Calculated properties

With r²SCAN on r²SCAN+rVV10 geometries, we obtain for the adsorbed product of the step O-Ru(C5H5)* + H2O + H2O → O-Ru(OH)* + CpH + H2O (earlier: RuCp2 binds at O-H and loses Cp as CpH) on α-cristobalite SiO2(101) slab with single (Q3) silanols at a coverage of 4.9 nm⁻² (areal coverage of 0.61 per square nanometer) (remark: the product may have lower forms) an E_vac(with adsorbate) − E_vac(without adsorbate) of -0.05 eV. Calculations on intact adsorbed aniline on surface-hydroxylated m-HfO2(001) (7.6 OH_br/nm²) (areal coverage of 0.95 per square nanometer) with r²SCAN on r²SCAN+rVV10 geometries yield an E_vac(with adsorbate) − E_vac(without adsorbate) of -0.62 eV.